{"compound": "4H-SiC", "system": "(Mg_Si + As_Si) complex, 4H polytype, charge +1, spin 1, on the hexagonal site of Si and the quasi-cubic site of Si, about Cs symmetry, nucleus: Si with 4 C at 1.86 to 1.90 Å, 1.86 Å from the atom with the most spin", "method": "HSE", "remark": "the isotropic part lacks core polarization", "Si-29 contact hyperfine constant [MHz]": 14.9, "²⁹Si anisotropic hyperfine parameter b (with A∥ = a + 2b) [MHz]": 0.14}
{"compound": "Si", "system": "(Zn_Si + Se_Si) complex, charge +1, spin 1/2, about Cs symmetry, nucleus: Si with 4 Si at 2.35 to 2.36 Å, 3.8 Å from the atom with the most spin, mean of 2 alike, the higher in isotropic coupling's size of 2 such", "method": "r2SCAN on HSE06 geometries", "remark": "probably depends on the cell's size; the isotropic part lacks core polarization", "Si-29 contact hyperfine constant [MHz]": -7.16, "²⁹Si anisotropic hyperfine parameter b (with A∥ = a + 2b) [MHz]": -2.80}
{"compound": "β-Si3N4", "space_group": "P6_3/m, hexagonal", "system": "vanadium at the Si position, charge -1, spin 1, about Cs symmetry, nucleus: Si with 4 N at 1.68 to 1.75 Å, 2.95 Å from the atom with the most spin", "method": "r2SCAN on HSE06 geometries", "remark": "the isotropic part lacks core polarization", "Si-29 contact hyperfine constant [MHz]": -14.2, "²⁹Si anisotropic hyperfine parameter b (with A∥ = a + 2b) [MHz]": -0.76}